## Sr<sub>6</sub>AlFeO<sub>2</sub> (Fm-3m, #225), -0.5% [111] uniaxial strain
MACE-MPA-0 (machine-learned potential) results
remark: without LO-TO splitting
ω<sub>max</sub>(Γ): 255 cm⁻¹